## Si(110) surface with each topmost Si atom bonded to one H atom, etch step (*Si)(*SiH)2Si(OCH3) + HF(g) → (*Si)(*SiH)SiF(OCH3) + *SiH2 (HF breaking the Si-Si chain bond), 1.25 nm² surface cell
r2SCAN+rVV10 results
newly formed Si–F bond distance in the product state: 1.63 Å
newly formed Si–H bond distance in the product state: 1.50 Å